First-principles data

Calculations on YBiIrSe5 (P-1) with r²SCAN+rVV10 yield a theoretical band gap of 0.27 eV. With AFQMC on cohesion (with the RPA's size correction), we obtain for NaScGaZr2N5 (R3m) a cohesive energy by AFQMC of 5.90 eV per atom and a share of the cohesive energy that comes from correlation of 41 %. With r²SCAN+U+rVV10, we obtain for Ti2SnO6 (P42/mnm) a formation energy of -2.84 eV/atom. With r2SCAN, we obtain for the (101) surface of Mo3Mn (P4/mmm) a work function of 3.87 eV.